{"compound": "Sn₂PtSe₃S₃", "space_group": "P1", "method": "PBEsol", "remark": "doubtful: it includes the strain energy of another functional's geometry", "mixing enthalpy with respect to P3̄1m Sn₂PtSe₆ and P3̄1m Sn₂PtS₆ [meV/atom]": 1.951}